| formula | case | method | remark | result |
|---|---|---|---|---|
| gaseous ReS | name: rhenium monosulfide | B2GP-PLYP-D3(BJ)//ωB97X-D3(BJ) | not checked against measurements; includes a large, rough spin-orbit shift; a ground state's spin is unsure | vertical electron affinity (VEA) 2.07 eV; AEA 2.07 eV |
| gaseous GeCl2I | name: dichloroiodogermyl radical | PBE0-D3(BJ)//ωB97X-D3(BJ) | not checked against measurements; probably a little low, as the bonds to iodine come out too short | vertical electron affinity (VEA) 2.87 eV; anion vertical electron detachment energy (VEDE) 4.14 eV |